Calculated properties

formula & system & theory & remark & result \\
\hline
alpha-Al2O3 & F_O-H_i, charge 0, atom: Al with 1 H at 1.73 Å, 5 O at 1.85 to 2.11 Å and 1 F at 2.16 Å, 1.7 Å from the defect & PBEsol ΔSCF on r2SCAN geometries & such values missed their lab check, which had only other elements & Al 2p XPS chemical shift relative to the defect-free host 0.03 eV \\
wurtzite AlN & N_Al, charge +2, atom: Al with 4 N at 1.85 to 2.05 Å, 3.1 Å from the defect & PBEsol ΔSCF on r2SCAN geometries & such values missed their lab check, which had only other elements & Al 2p XPS chemical shift relative to the defect-free host 1.19 eV \\
amorphous Al2O3/amorphous SiO2 heterostructure & Al atom (bonded to 1 H at 1.62 Å and 3 O at 1.73 to 1.82 Å; bonded to the added H; 4.6 Å into the amorphous Al2O3 from the interface) at interstitial H (charge -1; 5.4 Å into the amorphous Al2O3 from the interface) in a stack & HSE06 ΔSCF & atoms' shifts narrowly missed their lab check; one small model of the interface; includes a wider rearrangement of the stack; atoms move off their sites; the frozen core made Al's shifts 12% off in test molecules & Al 2p core-electron binding energy shift (ΔCEBE), zeroed at the interior average of the amorphous Al2O3 film without the defect -0.92 eV \\
Al2O3 on Al0.25Ga0.75N(0001) & Al atom (bonded to 4 O at 1.74 to 1.86 Å; 2.3 Å from the defect's centre; 4.1 Å into the amorphous Al2O3 from the interface at the N face (000-1) of Al0.25Ga0.75N) at an O vacancy (charge 0; 3.2 Å into the amorphous Al2O3 from the interface at the N face (000-1) of Al0.25Ga0.75N) in a stack & HSE06 ΔSCF & atoms' shifts narrowly missed their lab check; one small model of the interface; the glass has partly ordered; the frozen core made Al's shifts 12% off in test molecules; includes this model's interface dipole & Al 2p binding energy minus its average over interior sites of the Al0.25Ga0.75N without the defect 1.06 eV \\